| Formula | System | Theory | Remark | Reactive adsorption energy from the gas (negative if exothermic) [eV] |
|---|---|---|---|---|
| SiHCl₃ on OH/H-terminated Si(100)-(2×1), one of each per dimer, with the OH groups all on one side of the dimer row | coverage 0.85 per nm², reacted: split into SiOH2Cl2 (with OH from the surface, unbound) and Cl (on Si), 1 Si-Cl bond opened | rev-vdW-DF2//r2SCAN+rVV10 | not checked against measurements; other products may be lower | -0.83 |
| SiH3(NMe2) adsorbed on fluorinated monoclinic HfO2(001), with 7.6 bridging F per nm² | coverage 0.95 per nm², reacted: split into SiC2H8N (on Hf and O) and H (on Hf), 1 Si-H bond opened | RPBE-D3//r2SCAN+rVV10 | not checked against measurements; one of several forms of this termination; the surface is metastable, as it has a lower form; other products may be lower | -0.82 |